rev-vdW-DF2//r²SCAN+rVV10 predicts that the reaction O-Ni(C5H5)* + H2 → O-NiH* + CpH (co-reactant's ligand exchange; following O-H* + NiCp2 → O-Ni(C5H5)* + CpH; the grafted Ni is bonded to one O of the surface) on α-cristobalite SiO₂(101) with 4.9 single Si-OH groups per nm² (1.63 nm² supercell) (remark: not checked against measurements) has an adsorption energy before reaction (negative if bound) of -0.08 eV, a reaction energy (from the separated reactants to the separated products) of 1.96 eV, a reaction energy (from the separated reactants to the separated products, at the best site found) of 1.92 eV, a reaction energy (from the separated reactants to the adsorbed products, before desorption) of -0.32 eV and a desorption energy of the gaseous product of 2.28 eV.
r²SCAN+rVV10 predicts that the reaction N-H* + Fe(iPr-amd)2 → N-Fe(iPr-amd)* + HiPr-amd (first ligand exchange; iPr-amd = N,N'-diisopropylacetamidinato) on β-Si3N4(0001) with 6.0 NH2 and 6.0 NH per nm² (1.50 nm² cell) (remark: not checked against measurements) has an adsorption energy before reaction (negative if bound) of -0.95 eV, a reaction energy (from the separated reactants to the separated products) of 0.30 eV, a reaction energy (from the separated reactants to the separated products, at the best site found) of -0.04 eV, a reaction energy (from the separated reactants to the adsorbed products, before desorption) of -0.53 eV and a desorption energy of the gaseous product of 0.83 eV.
r²SCAN+rVV10 gives the etch step Br2(g) → Br (on a further Si) + Br (on a further Si), with the surface's Si-Si parted, and Si-H formed (the first reaction of Br2 near the Si-Si back bond of (*Si)SiBr3; once the site has reacted with 2 HBr) on (100) silicon with a 2×1 dimer reconstruction and every dimer atom singly H-terminated (cell area 1.18 nm²) (remark: not checked against measurements) an adsorption energy before reaction (negative if bound) of -0.37 eV and a reaction energy (from the separated reactants to the product) of -0.75 eV.
r²SCAN+rVV10 gives the etch step (*Ge)GeH2F + HF(g) → *GeH + GeH2F2(g) (HF breaking the last Ge-Ge back bond) on H-covered Ge(111) with one adatom bound to each topmost Ge (cell area 1.25 nm²) (remark: not checked against measurements) an adsorption energy before reaction (negative if bound) of -0.44 eV, a reaction energy (from the separated reactants to the separated products) of -0.04 eV, a reaction energy (from the separated reactants to the adsorbed products, before desorption) of -0.18 eV and a desorption energy of the gaseous product of 0.14 eV.